{"formula": "Ba-Mg-Ga-Sn compound Ba₂Mg₃GaSn₄", "sg": "P4̄m2, #115", "xc": "DFT-r2SCAN", "field gradient Vzz (Ba) [×10²¹ V/m²]": 2.32, "field gradient's asymmetry (Ba)": 0.72, "quadrupole coupling size (Ba) [MHz]": 13.2, "highest NQR line (Ba) [MHz]": 7.16, "field gradient Vzz (Ga) [×10²¹ V/m²]": -3.08, "field gradient's asymmetry (Ga)": 0.00}